alpha-KNO3 (Pnma)
functional: DFT-HSE06
electronic permittivity: 1.98

geikielite (magnesium titanium trioxide) (R-3, #148)
functional: PBE+D3
electronic permittivity: 4.72